Ga4Al4PAs7 (space group R3), neutral gallium vacancy (site 1 of 2), 32-atom simulation cell, with respect to the elemental phases by DFT-LDA (remark: doubtful: it includes the strain energy of another functional's geometry) → E_f 3.02 eV